DFT results

rSCAN run on Zn2Ga3ScO8 in R-3m finished: calculated minimum direct band gap = 3.273 eV
PET-OMAD-S (machine-learned potential) run on Sr2SiS4 in Ama2 (remark: without LO-TO splitting) finished: highest phonon wavenumber at q = 0 (without LO–TO splitting) = 517 1/cm
optB86b-vdW run on MgLa2Zn in Fm-3m finished: near-Fermi-level density of states (DOS, window half-width ≈ 0.2 eV) = 0.991 states/eV per atom, Fermi-surface average of vF = 3.610 10⁵ m/s
OFR2 run on CaMgLaGa in F-43m finished: ΔEf = -0.33 eV per atom